Pnma Tl₂BeF₄ (001) grown on P31c Si₃N₄ (101̄0) | r²SCAN+rVV10 with HSE06 band edges | VBO (Tl₂BeF₄ − Si₃N₄) -0.43 eV | CBO (Tl₂BeF₄ − Si₃N₄) -1.51 eV
Ag (001)/Ga₂O₃ (0001) (corundum structure) interface | r²SCAN+rVV10 | separation between the metal and substrate slabs 1.92 Å
Fddd Ag₂SO₄ (001) grown on Fm3̄m PbS (100) | r²SCAN+rVV10 with HSE06 band edges | VBO (Ag₂SO₄ − PbS) -1.48 eV
P4/mmm TiAlN₂ (001) [rock salt (100)]/Fm3̄m LaSb (100) | r²SCAN+rVV10 | interface separation energy 1.27 J/m2 | shortest interatomic distance across the interface 2.83 Å | CPD -2.25 eV